r2SCAN+rVV10 predicts that TlAgBaI₄ in P2₁/m has a magnitude of CQ(Ba) of 38.1 MHz and a highest-frequency Ba NQR line of 20.7 MHz. r2SCAN predicts that Sc2MgHf2 in R-3m has a magnitude of CQ(Mg) of 7.92 MHz, a highest-frequency Mg NQR line of 2.38 MHz, a Vzz(Hf) of 11.2 ×10²¹ V/m², an electric field gradient asymmetry η at the hafnium nucleus of 0.00, a magnitude of CQ(Hf) of 914 MHz and a highest-frequency Hf NQR line of 196 MHz. r2SCAN+rVV10 predicts that SrCuMnTe3 in P21/m has a magnitude of CQ(Cu) of 5.19 MHz, a highest-frequency Cu NQR line of 2.79 MHz, a Vzz(Mn) of -0.32 ×10²¹ V/m², an electric field gradient asymmetry η at the manganese nucleus of 0.81, a magnitude of CQ(Mn) of 2.52 MHz and a highest-frequency Mn NQR line of 0.688 MHz. r2SCAN gives ZrRuAl in Pnma a magnitude of CQ(Ru) of 101 MHz, a highest-frequency Ru NQR line of 28.8 MHz, a Vzz(Al) of -1.64 ×10²¹ V/m², an electric field gradient asymmetry η at the aluminum nucleus of 0.68, a magnitude of CQ(Al) of 5.81 MHz and a highest-frequency Al NQR line of 1.62 MHz. r2SCAN predicts that Nb₂VCo₃ in P6₃/mmc has a magnitude of CQ(V) of 3.22 MHz, a highest-frequency V NQR line of 0.679 MHz, a Vzz(Co) of 1.82 ×10²¹ V/m², an electric field gradient asymmetry η at the cobalt nucleus of 0.54, a magnitude of CQ(Co) of 18.5 MHz and a highest-frequency Co NQR line of 3.83 MHz. r2SCAN gives Ti₃CrCo₂ in P4/mmm a magnitude of CQ(Co) of 16.0 MHz and a highest-frequency Co NQR line of 3.44 MHz. r2SCAN gives Mg8ZnAl2 in Immm a magnitude of CQ(Al) of 1.68 MHz and a highest-frequency Al NQR line of 0.462 MHz. r2SCAN predicts that Na₂Cu₂Zr₃S₈ in C2/m has a magnitude of CQ(Cu) of 3.76 MHz and a highest-frequency Cu NQR line of 2.05 MHz. r2SCAN predicts that ZnGe₂F₆ in C2/c has a magnitude of CQ(Ge) of 86.8 MHz and a highest-frequency Ge NQR line of 13.9 MHz. r2SCAN predicts that HfTaIr in Pmmn has a magnitude of CQ(Ta) of 1003 MHz and a highest-frequency Ta NQR line of 214 MHz. r2SCAN+rVV10 predicts that Cs₃Sc₃ZrTe₈ in R-3m has a magnitude of CQ(Sc) of 3.12 MHz, a highest-frequency Sc NQR line of 0.609 MHz, a Vzz(Zr) of -0.67 ×10²¹ V/m², an electric field gradient asymmetry η at the zirconium nucleus of 0.00, a magnitude of CQ(Zr) of 2.87 MHz and a highest-frequency Zr NQR line of 0.861 MHz. r2SCAN gives Ca2MgNi4Ge3 in P-4m2 a magnitude of CQ(Mg) of 2.19 MHz and a highest-frequency Mg NQR line of 0.658 MHz. r2SCAN+rVV10 predicts that Rb2Pu2ZrSe6 in C2/m has a magnitude of CQ(Zr) of 3.29 MHz and a highest-frequency Zr NQR line of 0.963 MHz. r2SCAN+rVV10 predicts that CsLiSnSe2 in C2/m has a magnitude of CQ(Li) of 0.046 MHz, a highest-frequency Li NQR line of 0.023 MHz, a Vzz(Sn) of -19.9 ×10²¹ V/m² and an electric field gradient asymmetry η at the tin nucleus of 0.07. r2SCAN+U+rVV10 gives CsMgFe₂Cl₈ in P-1 a magnitude of CQ(Mg) of 1.26 MHz and a highest-frequency Mg NQR line of 0.355 MHz. r2SCAN predicts that RaPtPoO₆ in P312 has a magnitude of CQ(O) of 8.21 MHz and a highest-frequency O NQR line of 2.32 MHz. r2SCAN predicts that Ba₃SrMg₂ in P4/mmm has a magnitude of CQ(Mg) of 0.310 MHz and a highest-frequency Mg NQR line of 0.093 MHz. r2SCAN+rVV10 gives Sr₂ZrSe₄ in Pbam a magnitude of CQ(Zr) of 36.0 MHz and a highest-frequency Zr NQR line of 10.7 MHz. r2SCAN gives SrMgNi₂In₄ in Amm2 a magnitude of CQ(Mg) of 6.12 MHz and a highest-frequency Mg NQR line of 1.71 MHz. r2SCAN+rVV10 predicts that C₁₄H₈Br₂F₂O₂ in P2₁/c has a magnitude of CQ(Br) of 550 MHz, a highest-frequency Br NQR line of 275 MHz, a Vzz(F) of 27.7 ×10²¹ V/m² and an electric field gradient asymmetry η at the fluorine nucleus of 0.07. r2SCAN+U predicts that MgFe2AsO4 in C2/c has a magnitude of CQ(As) of 245 MHz and a highest-frequency As NQR line of 123 MHz. r2SCAN predicts that MnP-type RuAs has a magnitude of CQ(As) of 82.6 MHz and a highest-frequency As NQR line of 42.1 MHz. r2SCAN+U gives rhombohedral perovskite PrNiO₃ a magnitude of CQ(O) of 7.02 MHz and a highest-frequency O NQR line of 2.11 MHz. r2SCAN+rVV10 gives C₁₇H₁₄BrMnN₂O₄S in P-1 a magnitude of CQ(S) of 38.8 MHz, a highest-frequency S NQR line of 21.3 MHz, a Vzz(Br) of 32.3 ×10²¹ V/m², an electric field gradient asymmetry η at the bromine nucleus of 0.07, a magnitude of CQ(Br) of 241 MHz and a highest-frequency Br NQR line of 120 MHz.